| Crystal | Space group | System | Theory | Remark | Result | experiment |
|---|---|---|---|---|---|---|
| Ru2 Ti1 | Fd-3m | - | HSE06 | without LO-TO splitting | top zone-centre optical mode 314 cm-1 | - |
| SrRu2Ge2 | I4/mmm | - | PBEsol+DMFT | - | maximum dynamically screened moment of a d shell in the paramagnetic state 0.061 μB; largest instantaneous d-shell moment m_inst 1.437 μB; ratio of the quasiparticle effective mass to the band mass 1.117 | - |
| Cd3 S1 Te2 | Imm2 | -2% biaxial strain in the (001) plane | Stillinger-Weber (force field) | - | atomic volume 30 Å³/atom | - |
| Ge1 Si5 | I-4m2 | -1% uniaxial strain along [110] | r²SCAN | - | lowest optical-branch frequency at the BZ center (negative for an imaginary mode) 122.6 cm-1; average κL at 300 K 69.31 W/(m·K); lattice thermal conductivity perpendicular to the c axis at 300 K 76.01 W/(m·K); lattice thermal conductivity (κxx + κyy + κzz)/3 at 300 K with one isotope per element 77.25 W/(m·K) | - |
| Al4 N3 P1 | Pm | +3% biaxial strain in the (001) plane | LDA | - | strain-induced change in total energy 19.64 meV per atom; average in-plane stress (σxx + σyy)/2 (tensile > 0) 8.389 GPa | - |
| Ga4Al2P5Sb | P3m1 | on the lattice of Ga4Al2As5Sb | PBEsol | without LO-TO splitting | top zone-centre optical mode 391 cm-1 | - |
| AlIn3N2PAs | P1 | -3% uniaxial strain along [001], other dimensions held | PBEsol | - | computed band gap 0.2 eV | - |
| TiAuInGa | Pmmm | - | HISS | - | atomic volume 17 Å³/atom | - |
| chalcopyrite AgAlS2 | - | - | DD-PBE0 | - | computed smallest direct gap 3.391 eV | band gap 3.13 eV (chalcopyrite) |
| Li2 O1 | Fm-3m | +1% uniaxial strain along [001] | WC | - | strain-induced change in total energy 0.458 meV per atom; longitudinal stress in uniaxial tension (+) or compression (−) 1.948 GPa | - |
| TaTi2W3C3 | P3m1 | - | PET-OMat-S (machine-learned potential) | - | lowest optical-branch frequency at the BZ center (negative for an imaginary mode) 46.11 cm-1 | - |
| H1 I2 Rb1 | I4/mcm | - | PBEsol | - | B0 10 GPa | - |
| Pd2 Ta1 W1 | P4mm | - | HSE06 | - | formation energy from the elements -0.1 eV atom⁻¹ | - |
| Co1 Ga2 Nb1 | P4/mmm | -1% uniaxial strain along [100] | HSE12s | - | computed band gap 0.0 eV | - |
| Al6 Lu2 Pd1 | P-3m1 | - | PBEsol | - | intrinsic resistivity at 300 K 32 uOhm cm | - |
| Hg3 Mg1 Se2 Te2 | Cmm2 | - | LDA | - | formation energy from the elements -0.4 eV atom⁻¹ | - |